Computed values

When a germanium-on-gallium substitution in GaCsS3 (P21/c) (1 of 8 replaced) is calculated with LDA (remark: doubtful: it includes the strain energy of another functional's geometry), the ΔE_sub is 1.99 eV.
We ran WC on a calcium-on-potassium substitution (site 1 of 2) in KSe (P-62m) (1 of 18 replaced) (remark: doubtful: it includes the strain energy of another functional's geometry) and found that its ΔE_sub is -1.78 eV.
We ran r²SCAN on a bismuth-on-cobalt substitution in CoFe2Ge (F-43m) (1 of 8 replaced) and found that its ΔE_sub is 4.28 eV.
When a sulfur-on-selenium substitution in a sheet of Mg2SeI2 (1 of 7 replaced) is calculated with vdW-DF2 (remark: doubtful: it includes the strain energy of another functional's geometry), the ΔE_sub is -0.50 eV.
When a cesium-on-potassium substitution (next to 4 Bi, 1 K and 6 Na) in ordered K1.5Na1.5Bi (P3m1) (1 of 12 replaced) is calculated with PBEsol, the ΔE_sub is 0.24 eV.
We ran r²SCAN on a beryllium-on-aluminum substitution in cubic AlPt3 (1 of 8 replaced) and found that its ΔE_sub is 1.85 eV.
When N substituting for O (next to 1 Ga and 2 Ta) in GaTaO4 (Cmmm) (1 in 16) is calculated with r²SCAN, the ΔE_sub is 4.87 eV.
We ran PBEsol on Li substituting for Sn in Ti2Sn (P63/mmc) (1 in 12) (remark: doubtful) and found that its ΔE_sub is 2.27 eV.
When Sr substituting for La (17-fold site) in La3Ru2Zn9 (C2/m) (1 in 6) is calculated with r2SCAN+D3(BJ), the ΔE_sub is 0.97 eV.
We ran r2SCAN+rVV10 on a copper-on-platinum substitution in Zn4AuPtLa2 (Amm2) (1 of 4 replaced) and found that its ΔE_sub is 1.77 eV.
We ran rVV10 on a lanthanum-on-hafnium substitution (site 1 of 2) in TaHf4Se10 (P-1) (1 of 8 replaced) and found that its ΔE_sub is -0.35 eV.
When W substituting for Y (17-fold site) in YSi3 (I4/mmm) (1 in 8) is calculated with optB88-vdW (remark: doubtful: it includes the strain energy of another functional's geometry), the ΔE_sub is 3.91 eV.
When a bismuth-on-zirconium substitution in PbZr2Ba3O9 (P-3m1) (1 of 6 replaced) is calculated with HSE06 (remark: doubtful: it includes the strain energy of another functional's geometry), the ΔE_sub is 9.12 eV.
We ran HSE06+D3(BJ) on a chromium-on-silicon substitution in SiS2 (P21/c) (1 of 12 replaced) (remark: doubtful: it includes the strain energy of another functional's geometry) and found that its ΔE_sub is 1.29 eV.
We ran r²SCAN on Sn substituting for Sb (next to 4 Ga) in Ga2AlSb3 (P31m) (1 in 18) (remark: doubtful) and found that its ΔE_sub is 0.75 eV.
We ran PBEsol+D3(BJ) on a tin-on-gallium substitution in Ga3InPSb3 (R3m) (1 of 12 replaced) (remark: doubtful: it includes the strain energy of another functional's geometry) and found that its ΔE_sub is 0.85 eV.
When an iron-on-iridium substitution in A15 IrNb3 (1 of 8 replaced) is calculated with HSE06, the ΔE_sub is 3.49 eV.
When a phosphorus-on-selenium substitution in ordered SnSe0.25Te0.75 (Cmmm) (1 of 4 replaced) is calculated with r²SCAN (remark: doubtful), the ΔE_sub is 1.14 eV.
When a gallium-on-aluminum substitution (next to 8 Al, 2 Sc and 2 Ti) in Al6TiSc (P4/mmm) (1 of 24 replaced) is calculated with HSE06, the ΔE_sub is -0.01 eV.
When a titanium-on-molybdenum substitution in Chevrel-phase Mo3Se4 (1 of 12 replaced) is calculated with vdW-DF-C09 (remark: doubtful: it includes the strain energy of another functional's geometry), the ΔE_sub is -1.37 eV.
When a cadmium-on-tin substitution in Sn2Rh (I4/mcm) (1 of 16 replaced) is calculated with HSE06 (remark: doubtful: it includes the strain energy of another functional's geometry), the ΔE_sub is 0.30 eV.
We ran HSE06 on an antimony-on-niobium substitution in rock-salt NbC (Fm-3m) (1 of 16 replaced) and found that its ΔE_sub is 6.37 eV.
We ran PET-OMat-S (machine-learned potential) on a gallium-on-tin substitution (next to 6 Ag and 6 Sn) in Sn3Ag7Au2 (Amm2) (1 of 9 replaced) and found that its ΔE_sub is -0.37 eV.
We ran LDA on a platinum-on-vanadium substitution in A15 PdV3 (1 of 24 replaced) (remark: doubtful: it includes the strain energy of another functional's geometry) and found that its ΔE_sub is -1.02 eV.